When In2GaAlP4 (Pmm2, No. 25) (on the lattice of In2GaAlAs4) is calculated with evGW0@r2SCAN, the calculated E_g^dir is 1.433 eV.

We ran PET-OMat-S (machine-learned potential) on LaPtGe2Sn (I4mm, No. 107) (remark: without LO-TO splitting) and found that its highest-frequency Γ mode without LO–TO splitting is 207 1/cm.

We ran r²SCAN on MnP-type NiSi (Pnma) (+2% biaxial strain in the (100) plane, other dimensions held) and found that its mean NN distance is 2.284 Å, its minimum first-shell distance around Si is 2.284 Å and its largest Si–ligand distance in the first coordination shell is 2.682 Å.

When hexagonal diamond elemental silicon (+1.5% biaxial strain in the (0001) plane) is calculated with r²SCAN, the ΔE vs. the undeformed cell is 6.652 meV/atom and the mean in-plane stress σ_∥ (positive = tensile) is 3.449 GPa.